Simulation summary

formula	space group	theory	result
La5Te7	C2/m	r²SCAN+rVV10	C11 66.7 GPa; C12 37.3 GPa; C13 37.9 GPa; C22 82.1 GPa; C23 31.1 GPa; C33 72.5 GPa
GaRu2Y2	No. 71	r²SCAN	C44 19.1 GPa; C55 49.5 GPa; C66 46.5 GPa
AuN2Ti4Zn	No. 187	r²SCAN	C11 321 GPa; C12 94.7 GPa; C13 95.5 GPa; C33 307 GPa; C44 73.7 GPa
CsLa2AgS4	Cmcm	r²SCAN+rVV10	C44 18.7 GPa; C55 24.5 GPa; C66 34.6 GPa